HSE06 with independent particles, at 589 nm predicts that ordered CdTa$_{0.5}$Nb$_{0.5}$O$_{3}$ in P3, No. 143 (wavelength: 589) has a refractive index n at 589 nm from the HSE06 band structure (below the direct band gap) of 2.12 and an optical birefringence at λ = 589 nm calculated from HSE06 bands (provided ħω is below the direct bandgap) of 0.162.
HSE06 with independent particles, at 589 nm gives Ga3B17N18 in Amm2 (wavelength: 589) a refractive index n at 589 nm from the HSE06 band structure (below the direct band gap) of 1.69 and an optical birefringence at λ = 589 nm calculated from HSE06 bands (provided ħω is below the direct bandgap) of 0.277.
HSE06 with independent particles, at 589 nm gives anti-bixbyite Mg$_{3}$N$_{2}$ (wavelength: 589) a refractive index n at 589 nm from the HSE06 band structure (below the direct band gap) of 2.20 and an optical birefringence at λ = 589 nm calculated from HSE06 bands (provided ħω is below the direct bandgap) of 0.000.
HSE06 with independent particles, at 589 nm gives Cu4Mg2HfTiO8 in C2 (wavelength: 589) a refractive index n at 589 nm from the HSE06 band structure (below the direct band gap) of 2.25 and an optical birefringence at λ = 589 nm calculated from HSE06 bands (provided ħω is below the direct bandgap) of 0.170.
HSE06 with independent particles, at 589 nm predicts that MgNb6O16 in P1 (wavelength: 589) has a refractive index n at 589 nm from the HSE06 band structure (below the direct band gap) of 2.27 and an optical birefringence at λ = 589 nm calculated from HSE06 bands (provided ħω is below the direct bandgap) of 0.195.
HSE06 with independent particles, at 589 nm gives PbHfS$_{3}$ in Cmcm, No. 63 (wavelength: 589) a refractive index n at 589 nm from the HSE06 band structure (below the direct band gap) of 3.24 and an optical birefringence at λ = 589 nm calculated from HSE06 bands (provided ħω is below the direct bandgap) of 0.150.
HSE06 with independent particles, at 589 nm gives BeS$_{2}$ in Pa$\bar{3}$, No. 205 (wavelength: 589) a refractive index n at 589 nm from the HSE06 band structure (below the direct band gap) of 2.88 and an optical birefringence at λ = 589 nm calculated from HSE06 bands (provided ħω is below the direct bandgap) of 0.000.